Relaxed structures from a DFT study of aniline adsorbed on 4H-SiC(000-1), with one H on each top C atom

They can include metastable forms and reference structures, such as a clean host or a free molecule. Learned potentials proposed many of the starting structures, and made any amorphous part.

A slab (C54H31NSi48), relaxed in r2SCAN+rVV10 with the first 36 atoms held:
134
Lattice="10.6518 0 0 -5.3259 9.2248 0 0 0 32" pbc="T T F"
H 0 0 5
H 5.326 0 5
H 2.663 1.537 5
H 7.989 1.537 5
H 0 3.075 5
H 5.326 3.075 5
H -2.663 4.612 5
H 2.663 4.612 5
H 0 6.15 5
H 5.326 6.15 5
H -2.663 7.687 5
H 2.663 7.687 5
Si 0 0 6.491
Si 5.326 0 6.491
Si 2.663 1.537 6.491
Si 7.989 1.537 6.491
Si 0 3.075 6.491
Si 5.326 3.075 6.491
Si -2.663 4.612 6.491
Si 2.663 4.612 6.491
Si 0 6.15 6.491
Si 5.326 6.15 6.491
Si -2.663 7.687 6.491
Si 2.663 7.687 6.491
C 3.551 0 7.114
C 8.877 0 7.114
C 0.888 1.537 7.114
C 6.213 1.537 7.114
C -1.775 3.075 7.114
C 3.551 3.075 7.114
C 0.888 4.612 7.114
C 6.213 4.612 7.114
C -1.775 6.15 7.114
C 3.551 6.15 7.114
C -4.438 7.687 7.114
C 0.888 7.687 7.114
Si 3.55 0 9.005
Si 8.876 -0.001 9.005
Si 0.887 1.537 9.005
Si 6.213 1.537 9.005
Si -1.776 3.075 9.005
Si 3.55 3.075 9.005
Si 0.887 4.612 9.005
Si 6.213 4.612 9.005
Si -1.776 6.15 9.005
Si 3.55 6.149 9.005
Si -4.438 7.687 9.005
Si 0.887 7.687 9.005
C 0 0 9.639
C 2.662 1.537 9.639
C 7.989 1.537 9.639
C -0.001 3.075 9.639
C 5.325 3.074 9.638
C -2.663 4.612 9.639
C 2.662 4.612 9.638
C 0 6.149 9.639
C 5.326 6.15 9.639
C -2.663 7.687 9.64
C 2.663 7.687 9.639
C 0 9.224 9.639
Si -0.001 -0.001 11.523
Si 5.325 0 11.522
Si 2.663 1.537 11.522
Si 7.988 1.537 11.522
Si 0 3.074 11.522
Si 5.325 3.074 11.521
Si 2.662 4.612 11.521
Si 7.988 4.611 11.522
Si -0.001 6.149 11.523
Si 5.325 6.149 11.522
Si -2.664 7.687 11.523
Si 2.662 7.687 11.522
C 7.101 3.074 12.149
C 4.437 4.612 12.149
C 7.1 -0.001 12.153
C -0.888 1.537 12.153
C 4.437 1.536 12.15
C 1.775 3.074 12.152
C -0.888 4.612 12.153
C 1.774 6.149 12.153
C 7.101 6.149 12.154
C -0.889 7.686 12.154
C 4.437 7.687 12.153
C -3.551 9.224 12.154
Si 1.775 0.001 14.044
Si 7.099 0.001 14.044
Si 4.439 1.54 14.042
Si 9.762 1.537 14.044
Si 1.776 3.074 14.043
Si 7.096 3.072 14.04
Si -0.888 4.611 14.043
Si 4.437 4.607 14.039
Si 1.775 6.148 14.043
Si 7.099 6.147 14.045
Si -0.887 7.688 14.044
Si 4.436 7.686 14.043
C 5.324 0 14.64
C 10.651 -0.001 14.641
C 2.663 1.537 14.639
C 7.987 1.537 14.639
C 0 3.074 14.641
C 5.325 3.075 14.629
C 2.662 4.612 14.638
C 7.988 4.609 14.637
C -0.001 6.149 14.641
C 5.323 6.148 14.636
C -2.664 7.686 14.642
C 2.661 7.687 14.641
H -0.002 0.003 15.743
H 5.323 0.012 15.741
H 2.674 1.543 15.74
H 7.978 1.544 15.74
H 0.001 3.073 15.742
H 5.324 3.074 15.727
H 2.674 4.607 15.738
H 7.977 4.593 15.738
H 0.003 6.149 15.743
H 5.314 6.129 15.736
H -2.66 7.692 15.744
H 2.66 7.687 15.742
H 6.254 6.405 17.849
H -2.961 5.551 17.871
H 2.843 3.231 18.117
C 3.927 3.207 18.132
C 4.631 4.402 18.125
C 6.031 4.402 18.14
H 4.099 5.349 18.11
H 6.525 1.042 18.176
H 4.042 1.056 18.157
C 4.595 1.987 18.153
C 5.986 1.983 18.165
C 6.7 3.172 18.157
H 7.786 3.157 18.169
N 6.738 5.593 18.198

A slab (C54H31NSi48), relaxed in r2SCAN+rVV10 with the first 36 atoms held:
134
Lattice="10.6518 0 0 -5.3259 9.2248 0 0 0 32" pbc="T T F"
H 0 0 5
H 5.326 0 5
H 2.663 1.537 5
H 7.989 1.537 5
H 0 3.075 5
H 5.326 3.075 5
H -2.663 4.612 5
H 2.663 4.612 5
H 0 6.15 5
H 5.326 6.15 5
H -2.663 7.687 5
H 2.663 7.687 5
Si 0 0 6.491
Si 5.326 0 6.491
Si 2.663 1.537 6.491
Si 7.989 1.537 6.491
Si 0 3.075 6.491
Si 5.326 3.075 6.491
Si -2.663 4.612 6.491
Si 2.663 4.612 6.491
Si 0 6.15 6.491
Si 5.326 6.15 6.491
Si -2.663 7.687 6.491
Si 2.663 7.687 6.491
C 3.551 0 7.114
C 8.877 0 7.114
C 0.888 1.537 7.114
C 6.213 1.537 7.114
C -1.775 3.075 7.114
C 3.551 3.075 7.114
C 0.888 4.612 7.114
C 6.213 4.612 7.114
C -1.775 6.15 7.114
C 3.551 6.15 7.114
C -4.438 7.687 7.114
C 0.888 7.687 7.114
Si 3.551 0 9.005
Si 8.877 0 9.005
Si 0.888 1.538 9.005
Si 6.214 1.538 9.005
Si -1.775 3.075 9.005
Si 3.551 3.075 9.005
Si 0.888 4.613 9.005
Si 6.214 4.612 9.005
Si -1.775 6.15 9.005
Si 3.551 6.15 9.005
Si -4.438 7.687 9.005
Si 0.888 7.688 9.005
C 0.001 0 9.64
C 5.327 0 9.64
C 2.664 1.538 9.64
C 7.989 1.537 9.639
C 0.001 3.075 9.639
C 5.326 3.075 9.639
C -2.663 4.613 9.639
C 2.663 4.613 9.64
C 0.001 6.15 9.639
C 5.326 6.15 9.639
C -2.662 7.688 9.639
C 2.663 7.688 9.64
Si 0.001 0 11.523
Si 5.326 0 11.523
Si 2.663 1.538 11.524
Si 7.989 1.538 11.522
Si 0.001 3.076 11.522
Si 5.327 3.075 11.522
Si -2.662 4.613 11.522
Si 2.664 4.613 11.523
Si 0.001 6.15 11.523
Si 5.327 6.151 11.522
Si -2.663 7.688 11.523
Si 2.664 7.688 11.524
C 1.776 0.001 12.154
C 7.102 0 12.154
C -0.887 1.538 12.152
C 4.439 1.538 12.155
C 1.776 3.075 12.154
C 7.101 3.075 12.15
C -0.886 4.613 12.151
C 4.439 4.613 12.152
C -3.55 6.151 12.151
C 1.776 6.15 12.154
C -0.887 7.688 12.154
C 4.439 7.688 12.154
Si 7.103 0.001 14.045
Si -0.885 1.54 14.042
Si 4.439 1.539 14.046
Si 1.775 3.076 14.045
Si 7.105 3.08 14.041
Si -0.89 4.613 14.043
Si 4.44 4.615 14.042
Si -3.548 6.148 14.043
Si 1.775 6.15 14.046
Si -0.888 7.685 14.045
Si 4.44 7.687 14.045
Si -3.549 9.224 14.045
C 0.001 0.001 14.642
C 5.327 0 14.643
C 2.664 1.538 14.643
C 7.991 1.539 14.636
C 0.001 3.076 14.639
C 5.328 3.077 14.637
C -2.662 4.613 14.631
C 2.665 4.613 14.642
C 0 6.15 14.641
C 5.327 6.15 14.639
C -2.663 7.687 14.641
C 2.664 7.688 14.643
H 0.001 0.002 15.743
H 2.66 1.538 15.745
H 7.998 1.558 15.737
H -0.009 3.081 15.74
H 5.339 3.094 15.738
H -2.661 4.615 15.73
H 2.665 4.614 15.743
H -0.011 6.144 15.742
H 5.336 6.143 15.74
H -2.663 7.675 15.742
H 2.665 7.685 15.744
H -0.002 9.218 15.745
H 7.158 1.256 17.84
H 5.681 2.034 17.818
H 9.246 2.416 18.147
C 7.268 3.264 18.14
H 5.453 4.419 18.136
C 6.538 4.459 18.145
N 6.621 2.038 18.182
C 8.667 3.334 18.151
C -1.343 4.564 18.171
H -0.259 4.594 18.176
C -2.072 5.748 18.178
C 7.191 5.683 18.166
H 6.605 6.595 18.166
H -1.566 6.706 18.191

A slab (C54H31NSi48), relaxed in r2SCAN+rVV10 with the first 36 atoms held:
134
Lattice="10.6518 0 0 -5.3259 9.2248 0 0 0 32" pbc="T T F"
H 0 0 5
H 5.326 0 5
H 2.663 1.537 5
H 7.989 1.537 5
H 0 3.075 5
H 5.326 3.075 5
H -2.663 4.612 5
H 2.663 4.612 5
H 0 6.15 5
H 5.326 6.15 5
H -2.663 7.687 5
H 2.663 7.687 5
Si 0 0 6.491
Si 5.326 0 6.491
Si 2.663 1.537 6.491
Si 7.989 1.537 6.491
Si 0 3.075 6.491
Si 5.326 3.075 6.491
Si -2.663 4.612 6.491
Si 2.663 4.612 6.491
Si 0 6.15 6.491
Si 5.326 6.15 6.491
Si -2.663 7.687 6.491
Si 2.663 7.687 6.491
C 3.551 0 7.114
C 8.877 0 7.114
C 0.888 1.537 7.114
C 6.213 1.537 7.114
C -1.775 3.075 7.114
C 3.551 3.075 7.114
C 0.888 4.612 7.114
C 6.213 4.612 7.114
C -1.775 6.15 7.114
C 3.551 6.15 7.114
C -4.438 7.687 7.114
C 0.888 7.687 7.114
Si 3.551 0 9.005
Si 8.877 0 9.005
Si 0.888 1.537 9.005
Si 6.213 1.537 9.005
Si -1.775 3.075 9.005
Si 3.55 3.075 9.005
Si 0.888 4.612 9.005
Si 6.213 4.612 9.005
Si -1.775 6.149 9.005
Si 3.551 6.15 9.005
Si -4.438 7.687 9.005
Si 0.888 7.687 9.005
C 0 -0.001 9.639
C 5.326 -0.001 9.64
C 2.663 1.537 9.639
C 7.988 1.537 9.639
C 0 3.074 9.639
C 5.325 3.074 9.64
C -2.663 4.612 9.639
C 2.663 4.612 9.639
C 0 6.15 9.639
C 5.326 6.149 9.64
C -2.663 7.687 9.64
C 2.663 7.687 9.639
Si -0.001 0 11.523
Si 5.326 -0.001 11.524
Si 2.663 1.537 11.523
Si 7.989 1.536 11.522
Si 0 3.074 11.522
Si 5.325 3.074 11.523
Si -2.663 4.612 11.522
Si 2.663 4.611 11.522
Si 0 6.149 11.522
Si 5.326 6.149 11.524
Si -2.663 7.687 11.523
Si 2.663 7.687 11.523
C -0.888 4.612 12.15
C 1.775 -0.001 12.154
C 4.438 1.537 12.155
C 9.763 1.536 12.151
C 1.776 3.074 12.151
C 7.101 3.074 12.152
C 4.438 4.612 12.154
C -3.551 6.149 12.155
C 1.776 6.149 12.152
C -0.888 7.687 12.155
C 4.438 7.687 12.154
C 1.775 9.224 12.154
Si 1.773 0.002 14.045
Si 7.102 0 14.045
Si -0.887 1.539 14.043
Si 4.436 1.537 14.046
Si 1.772 3.074 14.044
Si 7.102 3.072 14.041
Si -0.886 4.607 14.04
Si 4.437 4.611 14.045
Si 1.776 6.147 14.042
Si 7.101 6.148 14.045
Si -0.887 7.686 14.045
Si 4.438 7.688 14.045
C 5.326 -0.001 14.643
C 10.651 0 14.641
C 2.662 1.537 14.642
C 7.989 1.537 14.639
C -0.001 3.074 14.632
C 5.327 3.074 14.642
C -2.663 4.611 14.636
C 2.662 4.611 14.64
C 0.001 6.148 14.636
C 5.325 6.149 14.643
C -2.664 7.687 14.643
C 2.662 7.686 14.642
H -0.002 0.012 15.742
H 5.327 0.003 15.745
H 2.652 1.543 15.743
H 7.997 1.545 15.739
H -0.002 3.073 15.73
H 5.328 3.073 15.743
H -2.651 4.592 15.736
H 2.652 4.607 15.742
H 0.008 6.127 15.736
H 5.321 6.15 15.744
H -2.667 7.695 15.745
H 2.663 7.685 15.743
H -2.379 5.758 17.775
H -0.885 6.501 17.836
C -1.587 3.312 18.129
H 7.981 3.377 18.101
C -0.828 4.488 18.132
H 0.904 1.004 18.24
H 9.079 1.175 18.165
C 0.422 1.973 18.21
C -0.965 2.073 18.169
C 1.18 3.14 18.21
H 2.263 3.083 18.236
C 0.568 4.384 18.169
H 1.169 5.288 18.17
N -1.448 5.73 18.159

A slab (C54H31NSi48), relaxed in r2SCAN+rVV10 with the first 36 atoms held:
134
Lattice="10.6518 0 0 -5.3259 9.2248 0 0 0 32" pbc="T T F"
H 0 0 5
H 5.326 0 5
H 2.663 1.537 5
H 7.989 1.537 5
H 0 3.075 5
H 5.326 3.075 5
H -2.663 4.612 5
H 2.663 4.612 5
H 0 6.15 5
H 5.326 6.15 5
H -2.663 7.687 5
H 2.663 7.687 5
Si 0 0 6.491
Si 5.326 0 6.491
Si 2.663 1.537 6.491
Si 7.989 1.537 6.491
Si 0 3.075 6.491
Si 5.326 3.075 6.491
Si -2.663 4.612 6.491
Si 2.663 4.612 6.491
Si 0 6.15 6.491
Si 5.326 6.15 6.491
Si -2.663 7.687 6.491
Si 2.663 7.687 6.491
C 3.551 0 7.114
C 8.877 0 7.114
C 0.888 1.537 7.114
C 6.213 1.537 7.114
C -1.775 3.075 7.114
C 3.551 3.075 7.114
C 0.888 4.612 7.114
C 6.213 4.612 7.114
C -1.775 6.15 7.114
C 3.551 6.15 7.114
C -4.438 7.687 7.114
C 0.888 7.687 7.114
Si 3.55 0 9.005
Si 8.876 0 9.005
Si 0.888 1.537 9.005
Si 6.213 1.537 9.005
Si -1.776 3.075 9.005
Si 3.551 3.075 9.005
Si 0.887 4.612 9.005
Si 6.213 4.612 9.005
Si -1.776 6.15 9.005
Si 3.55 6.149 9.005
Si -4.439 7.687 9.005
Si 0.887 7.687 9.005
C 0 0 9.639
C 5.325 0 9.639
C 2.663 1.537 9.64
C 7.989 1.538 9.639
C 0 3.075 9.64
C 5.326 3.074 9.64
C -2.663 4.612 9.64
C 2.663 4.612 9.639
C -0.001 6.149 9.639
C 5.326 6.149 9.639
C -2.663 7.687 9.64
C 2.663 7.687 9.639
Si 5.326 0 11.523
Si 2.663 1.537 11.523
Si 7.988 1.537 11.523
Si -0.001 3.074 11.523
Si 5.325 3.075 11.523
Si 2.662 4.612 11.522
Si 7.988 4.612 11.523
Si 0 6.149 11.522
Si 5.325 6.149 11.522
Si -2.663 7.687 11.523
Si 2.662 7.687 11.522
Si 5.325 9.224 11.523
C 1.775 -0.001 12.154
C 7.1 0 12.151
C -0.888 1.537 12.154
C 4.438 1.537 12.154
C 1.774 3.074 12.154
C 7.101 3.075 12.154
C -0.888 4.612 12.154
C 4.438 4.612 12.152
C -3.551 6.149 12.154
C 1.774 6.149 12.15
C -0.888 7.687 12.153
C 4.439 7.687 12.151
Si 1.774 -0.001 14.044
Si 4.439 1.537 14.045
Si 9.763 1.535 14.044
Si 1.775 3.076 14.044
Si 7.1 3.073 14.045
Si -0.888 4.612 14.044
Si 4.436 4.613 14.044
Si 7.099 6.149 14.045
Si 1.776 6.151 14.042
Si -0.887 7.687 14.044
Si 4.435 7.686 14.043
Si 1.776 9.221 14.043
C 5.326 -0.001 14.641
C 2.662 1.537 14.642
C 7.988 1.536 14.641
C -0.001 3.074 14.642
C 5.324 3.075 14.642
C 2.661 4.612 14.637
C 7.988 4.612 14.642
C -0.001 6.149 14.639
C 5.325 6.15 14.639
C -2.663 7.687 14.642
C 2.662 7.686 14.631
C 5.325 9.223 14.641
H 2.662 1.537 15.744
H 7.987 1.526 15.743
H -0.001 3.074 15.743
H 5.319 3.083 15.743
H -2.663 4.612 15.744
H 2.677 4.623 15.737
H 5.308 6.144 15.739
H 0.009 6.153 15.74
H -2.663 7.687 15.744
H 2.662 7.686 15.729
H 0.009 9.22 15.742
H 5.317 9.217 15.742
N 4.035 5.081 18.054
H 1.404 5.403 18.102
C 1.964 6.332 18.133
C 3.364 6.291 18.137
H 5.156 7.482 18.142
H 0.213 7.557 18.146
H 9.287 0.408 18.185
H 6.804 0.469 18.188
C 1.298 7.548 18.156
C 4.071 7.499 18.156
C 2.003 8.746 18.18
C 3.393 8.709 18.178
H 3.522 4.268 18.355
H 4.991 5.081 18.369
